Simulation summary

C13H17NOS in P-1 | r2SCAN+rVV10 | energy separation ΔE to the next valence band: 0.06 eV
KSbOSe in Cc, no. 9 | r2SCAN+rVV10 | energy separation ΔE to the next valence band: 0.36 eV
hexagonal Li3P | DFT-r2SCAN | energy separation ΔE to the next valence band: 0.00 eV
RaAl2Si2O8 in P-3, no. 147 | DFT-r2SCAN | energy separation ΔE to the next valence band: 0.00 eV
Ba3Ir2H12 in P-3m1, no. 164 | DFT-r2SCAN | energy separation ΔE to the next valence band: 0.00 eV
CaPb3Cl4F4 in P4mm, no. 99 | DFT-r2SCAN | energy separation ΔE to the next valence band: 0.03 eV
FrRb3H4 in I4/mmm, no. 139 | r2SCAN+rVV10 | energy separation ΔE to the next valence band: 0.17 eV
Rb2Tl2PdO6 in C2/m | DFT-r2SCAN | energy separation ΔE to the next valence band: 0.04 eV
Cs3GaS3 in C2/m, no. 12 | r2SCAN+rVV10 | energy separation ΔE to the next valence band: 0.00 eV
BaZnSiO4 in Cm | DFT-r2SCAN | energy separation ΔE to the next valence band: 0.10 eV
ZnInAlTe3Se in P1, no. 1 | r2SCAN+rVV10 | energy separation ΔE to the next valence band: 0.03 eV
Na2LiZnBr5 in Cmc2_1, no. 36 | r2SCAN+rVV10 | energy separation ΔE to the next valence band: 0.00 eV
PbMg3Br8 in R-3m | r2SCAN+rVV10 | energy separation ΔE to the next valence band: 0.86 eV
NaLiNb2O4 in P-3m1, no. 164 | DFT-r2SCAN | energy separation ΔE to the next valence band: 0.20 eV
Tl4CdI6 in P4/mnc, no. 128 | r2SCAN+rVV10 | energy separation ΔE to the next valence band: 0.31 eV
C8H12Br2O4 in P2_1/c, no. 14 | r2SCAN+rVV10 | energy separation ΔE to the next valence band: 0.00 eV
Na2TlAgCl6 in R3, no. 146 | r2SCAN+rVV10 | energy separation ΔE to the next valence band: 0.00 eV
Ca3SbN in Pm-3m, no. 221 | DFT-r2SCAN | energy separation ΔE to the next valence band: 0.00 eV
BaTiO3 in Amm2 | DFT-r2SCAN | energy separation ΔE to the next valence band: 0.02 eV
CsRb2Ag3P2 in R-3m | r2SCAN+rVV10 | energy separation ΔE to the next valence band: 0.00 eV
CsRbSnF4 in I4mm, no. 107 | r2SCAN+rVV10 | energy separation ΔE to the next valence band: 1.69 eV
KIBr4 in I4/mcm, no. 140 | r2SCAN+rVV10 | energy separation ΔE to the next valence band: 0.00 eV
Ca3CrN4 in Pmn21 | DFT-r2SCAN | energy separation ΔE to the next valence band: 0.02 eV
KSmTe2 in R-3m, no. 166 | r2SCAN+rVV10 | energy separation ΔE to the next valence band: 0.00 eV